First-principles data

With r2SCAN ΔSCF, we obtain for an O atom (neighbours Ga at 1.87 Å (which has 4 O), Ga at 1.87 Å (4 O), Zn at 1.97 Å (4 O); 2.53 Å from the defect) at an O vacancy (charge 0; the missing O was bonded to 2 Ga and 1 Zn; nearest metals Ga at 1.4 Å, Ga at 1.6 Å, Zn at 2.3 Å, Ga at 2.8 Å and Ga at 3.2 Å) in amorphous GaZnO_x (Ga/Zn = 5/1) (remark: not checked against measurements; a learned potential made the glass) a core-level O 1s binding-energy shift (relative to its element's mean in the defect-free film) of 0.38 eV.
With r2SCAN ΔSCF, we obtain for O on C's site next to Sc on Si's site in 4H-SiC [P63mc] (4H polytype, charge +1, on the C site with 4 Si at 1.88 to 1.90 Å and the Si site with 4 C at 1.88 to 1.89 Å, atom: O with 3 Si at 1.92 to 1.93 Å and 1 Sc at 2.12 Å, part of the defect) (remark: such values missed their lab check) a core-level O 1s binding-energy shift (relative to O on C's site at charge +2) of -0.41 eV, an initial-state part of the O 1s shift (relative to O on C's site at charge +2) of -0.75 eV and a final-state (screening) part of the O 1s shift (relative to O on C's site at charge +2) of 0.34 eV.
Calculations on an O atom (bonded to 2 Zr at 1.99 to 2.18 Å and 1 La at 2.19 Å; bonded to the added La; 2.6 Å into the monoclinic ZrO2(010) from the electrode's outer plane) at La on Ti's site (0.6 Å outside the electrode's outer plane) in a stack of TiN(001)/m-ZrO2(010)/TiN(001) stack with 5.5 extra O atoms per nm² with LAK ΔSCF on r2SCAN geometries (remark: atoms' shifts narrowly missed their lab check; one small model of the interface) yield a core-level O 1s binding-energy shift (relative to the same atom without the defect) of -0.01 eV.
With LAK ΔSCF on r2SCAN geometries, we obtain for an O atom (of a hydroxyl; neighbours Zn at 2.12 Å (which has 4 O), In at 2.21 Å (6 O), In at 2.27 Å (4 O); H at 0.969 Å; 0.97 Å from the defect) at an O vacancy holding two H (charge +2; as one H on metal and a hydroxyl; the missing O was bonded to 1 In and 3 Zn; nearest metals In at 1.9 Å, Zn at 2.2 Å, Zn at 2.2 Å, Zn at 2.3 Å and In at 3.3 Å) in amorphous InZnO_x (In/Zn = 1/3) (remark: a learned potential made the glass; without the cell's charged background, about 0.2 eV higher per unit of positive charge) a core-level O 1s binding-energy shift (relative to its element's mean in the defect-free film) of 2.20 eV.
Calculations on an O atom (bonded to 1 Al at 1.74 Å and 2 Hf at 2.09 to 2.32 Å; 2.6 Å from the defect's centre; 1.0 Å into the amorphous HfO2 from the interface) at an O vacancy with added H (charge -1; 0.3 Å into the amorphous HfO2 from the interface) in a stack of amorphous HfO2/amorphous Al2O3 heterostructure with PBEsol ΔSCF on HSE06 geometries (remark: atoms' shifts narrowly missed their lab check; one small model of the interface; includes a wider rearrangement of the stack) yield a core-level O 1s binding-energy shift (relative to the same atom without the defect) of -0.17 eV, an initial-state part of the O 1s shift (relative to the same atom without the defect) of -0.07 eV and a final-state (screening) part of the O 1s shift (relative to the same atom without the defect) of -0.10 eV.
Calculations on an O atom (neighbours In at 2.07 Å (which has 4 O), In at 2.16 Å (5 O), In at 2.20 Å (5 O), In at 2.30 Å (4 O); 2.46 Å from the defect) at an O vacancy holding two H (charge 0; as two H on metals; the missing O was bonded to 3 In; nearest metals In at 1.9 Å, In at 2.1 Å, In at 2.3 Å, In at 3.1 Å and Ga at 3.4 Å) in a-InGaZnO (In:Ga:Zn = 2:1:1) with LAK ΔSCF on r2SCAN geometries (remark: not checked against measurements; a learned potential made the glass) yield a core-level O 1s binding-energy shift (relative to its element's mean in the defect-free film) of 0.00 eV.
Calculations on an added O atom (bonded to 4 Ti at 2.01 to 2.31 Å; 0.3 Å into the electrode from the electrode's outer plane) at O on N's site (0.3 Å into the electrode from the electrode's outer plane) in a stack of monoclinic HfO2(010) between TiN(001) electrodes with 7.5 more O per nm² with r2SCAN ΔSCF (remark: atoms' shifts narrowly missed their lab check; one small model of the interface; the shift's zero is unsure by a few tenths of an eV; includes this model's interface dipole) yield a core-level O 1s binding-energy shift (relative to the mean line 3 to 5.5 Å from the metal in the monoclinic HfO2(010) without the defect) of -0.45 eV.
Calculations on an O atom (bonded to 1 H at 1.00 Å and 2 Ge at 1.81 to 2.06 Å; bonded to the added H; 1.9 Å into the amorphous GeO2 from the interface) at interstitial H (charge -1; 1.0 Å into the amorphous GeO2 from the interface) in a stack of GeO2/Ge(001) stack with r2SCAN ΔSCF on HSE06 geometries (remark: atoms' shifts narrowly missed their lab check; one small model of the interface; includes a wider rearrangement of the stack; atoms move off their sites; the H stays a proton, with its electrons on the stack's own atoms) yield a core-level O 1s binding-energy shift (relative to the same atom without the defect) of 0.61 eV.
Calculations on an O atom (bonded to 1 Al at 1.81 Å, 1 Ga at 1.97 Å and 1 In at 2.15 Å; 5.0 Å from the defect's centre; 0.2 Å into the amorphous Al2O3 from the interface) at an O vacancy (charge +2; at the interface) in a stack of Al2O3/In0.5Ga0.5As(001) stack (cation-terminated substrate) with HSE06 ΔSCF (remark: atoms' shifts narrowly missed their lab check; one small model of the interface; the alloy is an ordered stand-in; not converged with the cell's size) yield a core-level O 1s binding-energy shift (relative to the same atom without the defect) of 1.37 eV.
Calculations on an O atom (in CH3O; bonded to C, and to W of the surface) of reacted Si(nPr)(OMe)3 (split into C5H13O2Si (on W) and CH3O (on W)) on bare W(110) surface (coverage 0.67 per nm²) with PBEsol ΔSCF on r2SCAN+rVV10 geometries (remark: not checked against measurements; other products may be lower) yield a core-level O 1s binding-energy shift (relative to O bonded to C and Si in gaseous Si(nPr)(OMe)3, after adding the adsorbate-free surface's work function) of -1.76 eV.
With r2SCAN ΔSCF on HSE06+D3(BJ) geometries, we obtain for an O atom (bonded to 3 Hf at 1.98 to 2.24 Å; 2.0 Å from the defect's centre; 1.4 Å into the amorphous HfO2 from the interface) at an O vacancy (charge +2; 1.5 Å into the amorphous HfO2 from the interface) in a stack of a-HfO2-coated WSe2 monolayer (remark: atoms' shifts narrowly missed their lab check; one small model of the interface; includes a wider rearrangement of the stack) a core-level O 1s binding-energy shift (relative to the same atom without the defect) of 1.55 eV.
Calculations on an O atom (in C10H10LaO3; bonded to O and C; one of 2 alike) of the adsorbed product of the step O-La(C5H5)2* + O3 → O-La(C5H5)(C5H5O3)* (earlier: LaCp3 binds at O-H and loses Cp as CpH) on α-cristobalite SiO2(101) surface with 4.9 single silanol groups per nm² (coverage 0.61 per nm²) with PBEsol ΔSCF on r2SCAN+rVV10 geometries (remark: not checked against measurements; the product may have lower forms; less sure, as electrons probably drifted into a level that the hole pulls down) yield a core-level O 1s binding-energy shift (relative to O bonded to O in gaseous O3) of -3.23 eV.
With LAK ΔSCF on r2SCAN geometries, we obtain for an O atom (of a hydroxyl; neighbours Zn at 1.96 Å (which has 4 O), Zn at 2.00 Å (4 O), Zn at 2.21 Å (5 O); H at 0.976 Å; 0.98 Å from the defect) at interstitial H (charge -1; as a hydroxyl; nearest metals Zn at 2.3 Å, Zn at 2.5 Å, Zn at 2.5 Å, Zn at 2.5 Å and In at 2.8 Å) in amorphous InZnO_x (In/Zn = 1/5) (remark: a learned potential made the glass; it may ionize in a larger cell; metals trap two of the electrons, and in HSE06 such forms are almost never as stable as charge +1; includes a lasting rearrangement of the glass; without the cell's charged background, about 0.2 eV higher per unit of positive charge) a core-level O 1s binding-energy shift (relative to its element's mean in the defect-free film) of 1.53 eV.
Calculations on an O atom (bonded to 2 H, and to Si of the surface) of intact adsorbed H2O on clean Si0.5Ge0.5(100)-p(2×2) with buckled dimers (coverage 0.82 per nm²) with r2SCAN ΔSCF on r2SCAN+rVV10 geometries (remark: not checked against measurements; one random arrangement of the alloy) yield a core-level O 1s binding-energy shift (relative to O bonded to 2 H in gaseous H2O) of 0.00 eV, an initial-state part of the O 1s shift (relative to O bonded to 2 H in gaseous H2O) of 3.67 eV and a final-state (screening) part of the O 1s shift (relative to O bonded to 2 H in gaseous H2O) of -3.67 eV.
With r2SCAN ΔSCF, we obtain for an O atom (bonded to 2 Hf at 1.97 to 2.04 Å and 1 La at 2.41 Å; bonded to the added La; 2.7 Å into the monoclinic HfO2(001) from the electrode's outer plane) at La on Ti's site (0.5 Å outside the electrode's outer plane) in a stack of monoclinic HfO2(001) between Ti3AlC(001) electrodes (remark: atoms' shifts narrowly missed their lab check; one small model of the interface; atoms move off their sites; the stack's own moments are left out; the shift's zero is unsure by a few tenths of an eV) a core-level O 1s binding-energy shift (relative to the mean line 3 to 5.5 Å from the metal in the monoclinic HfO2(001) without the defect) of -0.97 eV.
With HSE06 ΔSCF, we obtain for an O atom (bonded to 3 Zn at 1.91 to 2.21 Å and 1 In at 2.17 Å; 3.7 Å from the defect's centre; 2.8 Å into the amorphous InGaZn4O7 from the interface) at an O vacancy with added 2 H (charge +2; 1.4 Å into the amorphous InGaZn4O7 from the interface) in a stack of amorphous HfO2/amorphous InGaZn4O7 heterostructure (remark: atoms' shifts narrowly missed their lab check; one small model of the interface; includes a wider rearrangement of the stack; atoms move off their sites) a core-level O 1s binding-energy shift (relative to the same atom without the defect) of 0.23 eV.